When S at the fcc Ag Σ9 (221)[1-10] symmetric tilt GB (one impurity atom per 0.76 nm²) is calculated with r2SCAN (remark: this method missed its lab check), the minimum segregation energy over all sites, relative to a substitutional site in bulk Ag (negative if bound) is -0.38 eV.